Computed values

According to transition-state theory on RPBE with r²SCAN+rVV10's prefactor, a single Si adatom on Ir(111) (remark: the same calculation in r2SCAN+rVV10 missed its lab check on barriers) has a single-path hopping rate in the most favorable direction at 25 °C of 3.7e+07 s⁻¹, a single-path hopping rate in the most favorable direction at 100 °C of 4e+08 s⁻¹, a single-path hopping rate in the most favorable direction at 250 °C of 6.1e+09 s⁻¹ and a single-path hopping rate in the most favorable direction at 400 °C of 2.8e+10 s⁻¹. According to r²SCAN+rVV10, atomic O adsorbed on GaN(0001), with three F for every four top Ga atoms (coverage 0.95 per nm²) (remark: the slab has an unscreened polarization field; a bond of the surface opens) has a Bader charge on the adsorbate (net, positive for electron loss) of -0.84 e, a ΔE_vac on adsorption of -0.50 eV and an absolute Hirshfeld spin moment of the adsorbate of 0.00 μB. At the LAK on r²SCAN geometries level, a Zn atom (bonded to 4 O; 3.15 Å from the defect) at interstitial H (charge +1; as a hydroxyl; nearest metals In at 2.5 Å, Zn at 2.6 Å, Zn at 2.8 Å, Ga at 2.9 Å and Zn at 3.2 Å) in amorphous InGaZnO4 of low density (5.53 g/cm³) (remark: such values missed their lab check; a learned potential made the glass) shows a ⁶⁷Zn quadrupole coupling constant (C_Q) of 20.3 MHz. According to r²SCAN+rVV10, the reaction Si-H + NH3 → Si-NH2 + H2 of one molecule with one Si-H bond in a-SiC:H with 42 at.% H (modeled as Si40C44H60) (at one 1.48 Å bond picked as typical, with the attacked Si bonded to 1 H, 1 C and 2 Si, and the leaving H to 1 Si, in the product) (remark: the glass is a bond-switching model) has a Bader charge on the attacked Si atom of 1.23 e and a Bader charge on the N atom of the molecule of -1.60 e.